LaAu4Ag2 (I4/mmm) by PET-MAD-S 1.6 (machine-learned potential) → heat of formation -0.47 eV per atom
Pb₂ScNbO₆ (Fm3̄m, no. 225), on the lattice of Pb2AlNbO6 by r²SCAN → average nearest-neighbor distance 2.105 Å, Sc-site bond length averaged over the 6 nearest neighbours 1.994 Å
RbKTl₂BrCl₃ (Pm, no. 6) by PBEsol → polycrystalline transverse sound velocity 1.341 km/s, Debye temperature from elastic constants 138.8 K
InGa3N3As (Cm) by r²SCAN (remark: without LO-TO splitting) → highest phonon wavenumber at q = 0 (without LO–TO splitting) 616 1/cm
LaY₃Pd₄O₁₀ (Pm, no. 6) by PBEsol → lowest zone-center optical phonon frequency (negative if imaginary) 106.1 1/cm, ⟨ε_∞⟩ 7.475, long-wavelength index of refraction (isotropic average) 2.734
MnAl (P4/mmm, no. 123), at 5 GPa by PBEsol+SOC → density of states within about 0.2 eV of the Fermi energy 0.987 states/eV per atom, maximum local spin moment 1.782 μB, magnitude of the largest atomic orbital magnetic moment 0.033 μB; vs observed: MnAl (τ, P4/mmm) at ambient pressure: ordered moment 1.94 μB (for Mn)
CdMn₂TiO₆ (R3, no. 146) by MACE-MPA-0 (machine-learned potential) (remark: without LO-TO splitting) → highest phonon wavenumber at q = 0 (without LO–TO splitting) 606 1/cm
ScCo₃B (Pm3̄m, no. 221) by r²SCAN → total magnetic moment per atom 0.22 μ_B/atom